Computed values

When a H–O defect pair (H(i)–O(i)) in hexagonal La2O3 (charge 0, spin 1/2, about Cs symmetry, nucleus: La with 8 O at 2.34 to 3.02 Å, 2.39 Å from the atom with the most spin) is calculated with hybrid DFT (HSE06) (remark: this charge is never the stable one; the isotropic part lacks core polarization), the ¹³⁹La Fermi contact hyperfine coupling is -19.9 MHz and the ¹³⁹La dipolar hyperfine term A_dip (A∥ = A_iso + 2A_dip) is -0.46 MHz.